SSc4SeTe4 (Cm, no. 8) by optB88-vdW (remark: doubtful) => electron band mass 0.62 m_e
Al2BaO6Ti (R32, no. 155) by MS1 => electron band mass 0.98 m_e
AsBa2Cs2Sb (P4mm, no. 99) by LDA (remark: doubtful) => electron band mass 0.27 m_e
hexagonal Ga2S3 by r²SCAN => electron band mass 0.28 m_e